Calculated properties

Formula; Symmetry; Method; Result
Tl4Hg3F4; Pmm2; r2SCAN with spin-orbit coupling; "uniaxial spin fraction at the CB edge (r2SCAN) 67 %; r2SCAN spin splitting at the conduction band minimum 2 meV; spin splitting at the top of the valence band with the r2SCAN meta-GGA 3 meV; Rashba parameter at the conduction band minimum (r2SCAN) 0.14 eV Å; valence-band-edge valley splitting calculated with r²SCAN 3 meV"
trigonal TlBiSF₂; P3m1, no. 156; r2SCAN with spin-orbit coupling; "uniaxial spin fraction at the CB edge (r2SCAN) 50 %; r2SCAN spin splitting at the conduction band minimum 89 meV; spin splitting at the top of the valence band with the r2SCAN meta-GGA 40 meV; Rashba parameter at the conduction band minimum (r2SCAN) 0.84 eV Å; valence-band-edge valley splitting calculated with r²SCAN 0.000 meV"
In2AlAsTe3; Pmm2; r2SCAN with spin-orbit coupling; "uniaxial spin fraction at the CB edge (r2SCAN) 50 %; r2SCAN spin splitting at the conduction band minimum 29 meV; single-axis spin fraction at the valence band edge in r²SCAN 83 %; spin splitting at the top of the valence band with the r2SCAN meta-GGA 60 meV; Rashba parameter at the conduction band minimum (r2SCAN) 0.65 eV Å"
trigonal Pb₃InS₃Br; P3m1, no. 156; r2SCAN with spin-orbit coupling; "uniaxial spin fraction at the CB edge (r2SCAN) 50 %; valence-band-edge valley splitting calculated with r²SCAN 0.000 meV"
orthorhombic CsTaSe₃; Cmc2₁, no. 36; r2SCAN with spin-orbit coupling; "uniaxial spin fraction at the CB edge (r2SCAN) 70 %; r2SCAN spin splitting at the conduction band minimum 33 meV; spin splitting at the top of the valence band with the r2SCAN meta-GGA 0.000 meV; Rashba parameter at the conduction band minimum (r2SCAN) 0.17 eV Å; r2SCAN Rashba coefficient α_R at the valence band maximum 0.03 eV Å"
Rb3SnSbH2; R3m; r2SCAN with spin-orbit coupling; "uniaxial spin fraction at the CB edge (r2SCAN) 50 %; r2SCAN spin splitting at the conduction band minimum 0.000 meV; spin splitting at the top of the valence band with the r2SCAN meta-GGA 0.000 meV; Rashba parameter at the conduction band minimum (r2SCAN) 0.16 eV Å; r2SCAN Rashba coefficient α_R at the valence band maximum 0.00 eV Å"
Pb3InPSe3; R3m; r2SCAN with spin-orbit coupling; "uniaxial spin fraction at the CB edge (r2SCAN) 50 %; r2SCAN spin splitting at the conduction band minimum 3 meV; single-axis spin fraction at the valence band edge in r²SCAN 50 %; spin splitting at the top of the valence band with the r2SCAN meta-GGA 119 meV; Rashba parameter at the conduction band minimum (r2SCAN) 0.34 eV Å"
rhombohedral Ag₃TeI; R3, no. 146; r2SCAN with spin-orbit coupling; "uniaxial spin fraction at the CB edge (r2SCAN) 50 %; r2SCAN spin splitting at the conduction band minimum 53 meV; spin splitting at the top of the valence band with the r2SCAN meta-GGA 235 meV; Rashba parameter at the conduction band minimum (r2SCAN) 0.67 eV Å; valence-band-edge valley splitting calculated with r²SCAN 0.000 meV"